Simulation summary

Calculations on the (010) facet of Ti5Sb (space group Cmmm, no. 65) (13.0 Å film) with DFT (LDA) yield a work function Φ of 4.0 eV.

With HISS, we obtain for a thin film exposing the (100) face of MgRuGa (about 10 Å thick (on the ordered crystal's own axes), with Al for the outermost Ga) a work function Φ of 4.2 eV.

Calculations on the (100) facet of RaMnSbF (space group P4/nmm, no. 129) (6.7 Å film) with HSE03 (remark: not the ground state; doubtful: this k-mesh is coarse for a metal) yield a work function Φ of 2.9 eV.

Calculations on the (10-11) facet of AlB2-type tantalum diboride (space group P6/mmm, no. 191) (16.6 Å film) with DFT-PBEsol yield a work function Φ of 4.5 eV. Experiment gives TaB2 (P6/mmm) a work function of 4.06 eV (extrapolated to 0 K from linear high-temperature dependence).

Calculations on the (010) facet of HfNbTi2C4 (space group Cm, no. 8) (7.8 Å film) with DFT-HSE06 yield a work function Φ of 3.8 eV.

With DFT-r2SCAN, we obtain for the (010) facet of ZrTi2WN2 (space group Amm2, no. 38) (13.8 Å film) a work function Φ of 3.6 eV.

Calculations on the (0001) facet of Mo2Ru5 (space group R-3m, no. 166) (15.5 Å film) with DFT-r2SCAN yield a work function Φ of 4.7 eV.

Calculations on the (11-20) facet of ScZrPSe (space group R3m, no. 160) (9.2 Å film) with r2SCAN+rVV10 yield a work function Φ of 3.5 eV.

Calculations on the (110) surface of Hf4CN3 (space group P4/mmm) (9.1 Å film) with DFT-PBEsol yield a work function Φ of 2.4 eV.

With DFT (LDA), we obtain for a thin film exposing the (110) face of CuAl5 (about 9 Å thick ({111} on the underlying cubic axes), with In for the outermost Al) a work function Φ of 4.2 eV.

Calculations on the (110) facet of Fe5Ir (space group P4/mmm, no. 123) (7.9 Å film) with DFT-r2SCAN yield a work function Φ of 4.9 eV.

Calculations on the (001) surface of ScRhAs (space group Pnma) (3.7 Å film) with DFT-r2SCAN yield a work function Φ of 3.1 eV.

Calculations on a thin film exposing the (110) face of Ta3Nb4Rh (about 9 Å thick) with DFT-r2SCAN yield a work function Φ of 4.6 eV.

With DFT-r2SCAN, we obtain for the (010) surface of NbCo2B2 (space group Cmc21) (4.7 Å film) a work function Φ of 4.5 eV.

With DFT-HSE06, we obtain for the (100) facet of Au2Cu13 (space group P-1, no. 2) (10.7 Å film) a work function Φ of 4.3 eV.

With DFT-HSE06, we obtain for the (100) surface of Au2Cu8Si (space group C2/m) (12.7 Å film) a work function Φ of 4.5 eV.

With r2SCAN+SOC, we obtain for the (110) facet of Pt8Ga (space group I4/mmm, no. 139) (11.7 Å film) a work function Φ of 5.5 eV.

With GAM, we obtain for the (11-20) facet of PtAu2 (space group P-3m1, no. 164) (5.7 Å film) a work function Φ of 4.9 eV.

With EV93, we obtain for the (100) facet of ordered In0.6Ga0.4Te (space group C2/m, no. 12) (10.9 Å film) a work function Φ of 3.9 eV.

Calculations on the (10-11) facet of Sn4Bi2P (space group R-3m, no. 166) (11.0 Å film) with TM yield a work function Φ of 4.0 eV.

With DFT-r2SCAN, we obtain for the (100) facet of Ag7Cu (space group Cmmm, no. 65) (15.5 Å film) a work function Φ of 4.2 eV.

Calculations on the (11-20) facet of KPbBi (space group P6_3mc, no. 186) (9.3 Å film) with DFT-PBEsol (remark: doubtful) yield a work function Φ of 2.3 eV.

Calculations on the (110) surface of PtCu4 (space group I4/mmm) (3.9 Å film) with DFT-PBEsol yield a work function Φ of 5.2 eV.

With DFT-PBEsol, we obtain for the (100) facet of ScZrTiAl (space group P4/nmm, no. 129) (4.2 Å film) a work function Φ of 3.4 eV.

Calculations on the (110) surface of CoNiZnGe (space group F-43m) (8.1 Å film) with BEEF-vdW yield a work function Φ of 5.0 eV.

Calculations on the (110) surface of C49 TiSi2 (space group Cmcm) (17.0 Å film) with OFR2 yield a work function Φ of 3.3 eV. As measured, TiSi2 (Fddd) has a work function of 4.1 eV.

With r2SCAN+SOC, we obtain for the (11-20) facet of Zr4RuAlC2 (space group P-6m2, no. 187) (4.9 Å film) a work function Φ of 3.4 eV.

With HISS, we obtain for a sheet of SnGeTe3 (space group P-31m) (2 layers) a work function Φ of 5.2 eV.

With DFT-HSE06, we obtain for the (110) facet of Mn3Pt2Ni5 (space group Pmmm, no. 47) (8.4 Å film) (remark: doubtful: the k-mesh, or the interpolation on it, may be too coarse) a work function Φ of 4.4 eV.

With rev-vdW-DF2, we obtain for the (100) surface of YCoRuGe2 (space group I-4m2) (8.1 Å film) a work function Φ of 4.6 eV.

With DFT-HSE06, we obtain for the (110) facet of TiVWMn (space group F-43m, no. 216) (6.4 Å film) a work function Φ of 4.7 eV.

Calculations on the (11-20) facet of RuPt2Au (space group R-3m, no. 166) (8.3 Å film) with SOGGA yield a work function Φ of 5.1 eV.